At the r2SCAN+U+rVV10 level, RbSrVBr6 [P-31c] shows an average Bader volume per Rb atom of 29.1 Å³, an average Bader volume per Sr atom of 19.9 Å³, an average Bader volume per V atom of 10.4 Å³ and an average Bader volume per Br atom of 42.2 Å³. According to DFT-r2SCAN, Ba2ScVO6 (barium scandium vanadium oxide) [Fm-3m] has a volume of 13 A^3/atom. According to DFT-r2SCAN, the Ni-Rh compound Ni3Rh [I4/mmm] has a Rh magnetic moment of 0.86 Bohr magnetons. According to r2SCAN+U shifted to the HSE06 gap, Ba2Co9O14 [R-3] has a n(E ⊥ c) at 589 nm of 2.48 and a c-axis refractive index at 589 nm of 2.49.